underdense amorphous InGaZnO4 of density 4.75 g/cm³, O atom (bonded to 3 Ga; 3.96 Å from the defect) at interstitial H (charge -1; as a hydroxyl; nearest metals Zn at 2.5 Å, In at 2.8 Å, Ga at 2.9 Å, In at 2.9 Å and Ga at 3.5 Å) by r²SCAN (remark: not checked against measurements; a learned potential made the glass; it may ionize in a larger cell; metals trap two of the electrons, and in HSE06 such forms are almost never as stable as charge +1; includes a lasting rearrangement of the glass; without the cell's charged background, about 0.2 eV higher per unit of positive charge; with the core hole its sign may differ) → O 1s binding energy shift in the initial-state approximation, relative to the O mean in the pristine film 0.73 eV, O 1s binding energy shift in the initial-state approximation, relative to the same atom without the defect -0.12 eV
(101) surface of α-cristobalite SiO2 with 4.9 Q³ silanols/nm², gain peak (mostly the antisymmetric N-C stretch of CH3 bonded to N) in the infrared difference spectrum (after less before, reacting groups only, field normal to the surface, 20 cm-1 line width) of the step O-H* + HfCp(NMe2)3 → O-Hf(C5H5)(NMe2)2* + HNMe2, 1.6 nm² supercell by r2SCAN+rVV10 (remark: such values missed their lab check in r2SCAN+rVV10; the product may have lower forms) → harmonic frequency ω 1134 cm⁻¹
gaseous VEtCl3, name: trichloro(ethyl)vanadium by B2GP-PLYP-D3(BJ)//ωB97X-D3(BJ) (remark: not checked against measurements; spin-contaminated) → VIE 8.05 eV, AIE 7.85 eV, EA_vert 2.80 eV, adiabatic electron affinity (EA_a) 3.29 eV, first VDE of the corresponding monoanion 3.96 eV
monoclinic hafnium(IV) oxide (P2_1/c, no. 14), F_O-F_i, charge +1, spin 1/2, on the O site with 3 Hf at a mean 2.08 Å, about C1 symmetry, nucleus: F with 3 Hf at 2.15 to 2.43 Å and 1 F at 2.29 Å, part of the defect, 3.69 Å from the atom with the most spin by PBEsol on HSE06 geometries (remark: a lower, rearranged state exists; in a test radical the isotropic part was over 25% off the all-electron value) → a_iso(¹⁹F) -1.43 MHz, anisotropic ¹⁹F hyperfine constant b (A∥ = a + 2b) 2.52 MHz
polar o-phase (Pca21) ZrO2 (011) film with 4 layers of metal ions and vacuum on both sides, polar axis ∥ c, H2O adsorbed on both sides (3 per side per 38 Å² cell), the positive side losing 1 H⁺ per cell to the negative side by one-shot HSE06 on r2SCAN+rVV10 orbitals and geometries (remark: this method missed its lab check; some molecules are loosely bound and turn easily; sensitive to the arrangement of H; the k-mesh can miss a band edge) → bulk-referenced IP on the positive side of the polarization 7.54 eV, bulk-referenced ionization potential of the negatively polarized surface 7.51 eV
Cu3Sn (P6_3/mmc, no. 194), relaxed using the r2SCAN functional by LAK + Boltzmann transport with a constant relaxation time (remark: the same calculation in r2SCAN missed its lab check on Hall coefficients for a constant mean free path) → ordinary Hall effect (OHE) coefficient in a weak a-axis magnetic field at 295 K (negative for electrons) 1.21 ×10⁻¹⁰ m³/C, low-field ordinary Hall coeff. (295 K, B ∥ c, n-type negative) 0.701 ×10⁻¹⁰ m³/C, directionally averaged low-field Hall coefficient R0 at T = 295 K 1.04 ×10⁻¹⁰ m³/C
Ti(N(CH3)2)4 adsorbed on Si/Ti-terminated C54-TiSi2(131) (axes a < b < c) by rev-vdW-DF2 (remark: this method missed its lab check; some starts fell apart, so it may be short-lived) → surface binding energy of the adsorbate, Eb (negative if bound) -2.84 eV, reaction energy to form it from solid titanium and gaseous CH4, NH3 and H2 2.97 eV
hydroxylated α-Al2O3(0001) (15.3 bridging OH/nm²), C atom (bonded to 3 H and C; one of 3 alike) of intact adsorbed GaEt3, 0.73 nm⁻² coverage by r2SCAN on r2SCAN+rVV10 geometries → Bader charge on C in the ground state 0.01 e, Bader charge on C in the core-hole state, including the charge of the hole -1.08 e, ΔN_Bader of the adsorbate (core-hole state minus ground state, overestimates charge transfer) 0.07, highest minus lowest initial-state C 1s core-level shift (CLS) among like atoms 0.05 eV
parallel-aligned WSe2 bilayer undergoing in-plane interlayer translation from AbA BcB to AbA CaC registry, at 8 GPa vertical pressure, sites listed from the bottom up, capitals for anions by optB86b-vdW (remark: not checked against measurements; sensitive to the choice of valence shells) → shear domain wall energy (Frenkel-Kontorova model) 1.875 eV/nm, γDW (tensile, Frenkel-Kontorova) 2.930 eV/nm, domain wall (DW) width (tensile type, Frenkel-Kontorova estimate) 3.21 nm
amorphous 4:1:1 indium-gallium-zinc oxide, hydroxyl's O at interstitial H (charge +1) by LAK with a full core hole on r2SCAN geometries (remark: such values missed their lab check; a learned potential made the glass; some sites aren't minima in HSE06; some sites include a lasting rearrangement of the glass) → O K-edge XAS centroid (528–548 eV, 1 eV broadening, calibrated to the measured ZnO peak), averaged over the 5 sites bonded to 2 In and 1 Zn 539.37 eV, mean O K-edge centroid energy for O bonded to 3 In (5 sites, 528–548 eV window, 1 eV broadening, calibrated against the experimental ZnO peak) 539.30 eV, chemical shift of the O K-edge NEXAFS onset from the same atom's defect-free value, mean across 16 sites 2.02 eV, shift in the O K-edge onset energy relative to the same atom in the defect-free structure, lowest value among 16 sites 1.22 eV, O K-edge XANES onset shift vs. the same atom without the defect (max of 16 sites) 2.44 eV, 1σ scatter of the energy shift of the O K-edge XAS onset over 16 sites 0.35 eV
O adsorbed on clean RuAl(110), coverage 8.0 nm⁻², removal of one surface atom as Ru(g), surface unit cell of 1.00 nm² by RPBE//r2SCAN+rVV10 (remark: not checked against measurements; a rebuilt layer, which a real surface needn't reach; an upper bound; r2SCAN+rVV10's magnetism here may be an artefact) → minimum removal energy over the sites sampled, any ligands coming from the surface 6.71 eV
gas-phase reaction TiCl3(NHtBu) → TiCl3 + NHtBu by a collision-limit estimate on ωB97M-V//PBE0-D3(BJ) (remark: not checked against measurements; unsure, as CCSD(T) disagrees) → maximum possible log10 k∞ at 200 °C, k∞ in s⁻¹ -14.1, maximum possible log10 k∞ at 300 °C, k∞ in s⁻¹ -8.3, maximum possible log10 k∞ at 400 °C, k∞ in s⁻¹ -4.1